crystal  case  theory  remark  result
bare (110) face of copper  reaction Hf(NMe2)4 → C8H23HfN4* + H* (by C-H scission; Hf(NMe2)4 = tetrakis(dimethylamido)hafnium) at a full inhibitor layer of butanethiol (bound by BuSH → C4H9S* + ½ H2; 5.6 per nm²), less one molecule per cell,, 1.08 nm² slab cell, gas phase at 10 Pa  transition-state theory on optB88-vdW//r²SCAN+rVV10  not checked against measurements; a product has no bond to the surface, and might desorb; assumes that the H is carried off; the inhibitors move aside, over an unknown barrier; with estimated vibrations  log10 of the net rate per site in s⁻¹ at 150 °C, ignoring competing reactions -18.7; log10 of the net rate per site in s⁻¹ at 250 °C, ignoring competing reactions -16.2; log10 of the net rate per site in s⁻¹ at 350 °C, ignoring competing reactions -14.4
amorphous In-Ga-O with In:Ga = 1:2  O atom (bonded to 3 Ga; 2.59 Å from the defect) at interstitial H (charge -1; as H on metal; nearest metals In at 1.8 Å, Ga at 2.1 Å, Ga at 3.1 Å, Ga at 3.4 Å and Ga at 3.7 Å)  r2SCAN meta-GGA  such values missed their lab check; a learned potential made the glass; usually not the lowest form at this charge  ¹⁷O quadrupole coupling constant (C_Q) 5.19 MHz; quadrupolar asymmetry parameter η$_{Q}$ 0.23
gas-phase dissociative ionization e⁻ + SnMe3(OAc) → SnMe2(OAc)⁺ + CH3 + 2 e⁻  -  B2GP-PLYP-D3(BJ)//ωB97X-D3(BJ)  not checked against measurements  thermochemical threshold at 0 K 8.77 eV
single Ru adatom at an A step (square microfacet) of Ru(0001) whose edge carries Ti in every third site  -  transition-state theory on RPBE with PBEsol's prefactor  the same calculation in r2SCAN+rVV10 missed its lab check on barriers; the adatom is metastable, as it's lower once it enters or rearranges the surface; the added element's arrangement is assumed  terrace diffusion hop rate per path at 25 °C 3.0 s⁻¹; terrace diffusion hop rate per path at 100 °C 800 s⁻¹; terrace diffusion hop rate per path at 250 °C 460000 s⁻¹; terrace diffusion hop rate per path at 400 °C 1.5e+07 s⁻¹
MoNI adsorbed on Mo/N-terminated β-Mo2N(001)  -  rev-vdW-DF2  -  minimum Mo(ads)-Mo(surf) bond distance 2.67 angstrom; shortest adsorbate-to-substrate I–Mo bond distance 2.89 angstrom; shortest adsorbate-to-substrate N–Mo bond distance 1.99 angstrom; length of the Mo–I bond in the adsorbed state 2.79 angstrom; length of the Mo–N bond in the adsorbed state 1.77 angstrom
Si  substitutional Te ($\mathrm{Te_{Si}}$), charge +1, spin 1/2, about Td symmetry, nucleus: Si with 4 Si at 2.36 Å, 4.26 Å from the atom with the most spin, mean of 12 alike  HSE06 hybrid DFT  probably depends on the cell's size; sensitive to the k-mesh; rough, as it's sensitive to the k-mesh; the isotropic part lacks core polarization  eigenvalue of A(²⁹Si) closest to zero -5.24 MHz; intermediate-magnitude principal value of the ²⁹Si hyperfine tensor -5.38 MHz; ²⁹Si HF tensor principal value A$_{ii}$ (largest in magnitude) -5.52 MHz
the reaction AlH3F* → AlH2F* + H* on Al-terminated Al3Ti(110)  -  r²SCAN+rVV10//rev-vdW-DF2  this method puts whole depositions too far uphill  reaction energy E$_{rxn}$, non-interacting separate adsorbates -0.10 eV
H-decorated O vacancy near the interface of amorphous SiO$_{2}$ on amorphous InGaZnO$_{4}$  6.4 Å deep in a-InGaZnO$_{4}$, measured from interface 1  r2SCAN meta-GGA  one site in one model; the passivant doesn't stay bonded at the defect; this method missed its lab check  O-H bond length, charge state +3 1.013 angstrom; O-H stretch harmonic vibrational frequency in the +3 charge state 2765 1/cm; harmonic O–D stretching frequency, charge state +3 2013 1/cm; anharmonic O-deuterium stretching vibrational frequency in the +3 charge state 1732 1/cm
reaction Ir(C2H4)2(acac)* → Ir(CH3C(O)CC(CH3)O)(C2H4)2* + H* on Ir(111)  acac: acetylacetonate  rev-vdW-DF2  it probably has a faster way to split  transition-state C–H bond length for the bond being broken 1.59 angstrom; TS imaginary mode frequency with a frozen slab (absolute value) 809 1/cm; net Bader charge of the adsorbate at the transition state -0.21 e; ZPE(TS) − ZPE(reactant state) -0.23 eV
gas-phase EI fragmentation CH$_{2}$FCH$_{2}$F + e⁻ → [CH$_{2}$F]⁺ + CH$_{2}$F + 2e⁻  parent molecule: 1,2-difluoroethane  CCSD(T)//ωB97X-D3(BJ)  -  thermochemical threshold at 0 K 12.92 eV
gas-phase reaction V(NMe2)4 + HF → VF(NMe2)3 + HNMe2  -  PBE0-D3(BJ)  -  absolute value of the TS imaginary frequency 230 1/cm; length of the F-H bond being cleaved at the first-order saddle point 1.182 angstrom; length of the V-N bond being cleaved at the first-order saddle point 2.007 angstrom; transition-state N-H bond length (bond being formed) 1.215 angstrom; transition-state V-F bond length (bond being formed) 2.791 angstrom
a-SiO$_{2}$ slab with 4.1 surface OH per nm²  reaction [C2H3O2]* + Ru(tmm)(CO)3 → [C2H3O2]Ru(tmm)(CO)2* + CO (Ru(tmm)(CO)3 = tricarbonyl(trimethylenemethane)ruthenium) at a full inhibitor layer of acetic acid (bound by AcOH + OH* → C2H3O2* + H2O; 3.4 per nm²), less one molecule per cell,, lateral cell area: 1.45 nm²  HSE06-D3(BJ)//r²SCAN+rVV10  not checked against measurements; one patch of a glass that a learned potential made; the slab has a lower form  reaction energy from the separated reactants to the adsorbed products 0.75 eV; reaction energy including product desorption, relative to the separated reactants 0.95 eV